r2SCAN gives a Zn atom (bonded to 5 O; 2.47 Å from the defect) at an O vacancy (charge +2; the missing O was bonded to 1 In, 1 Ga and 2 Zn; nearest metals Zn at 1.9 Å, Ga at 2.4 Å, Zn at 2.5 Å, In at 2.6 Å and Ga at 3.4 Å) in amorphous InGaZnO4 (remark: such values missed their lab check; a learned potential made the glass; includes a lasting rearrangement of the glass) a ⁶⁷Zn quadrupole coupling constant (C_Q) of 11.0 MHz and an EFG asymmetry parameter η of 0.73.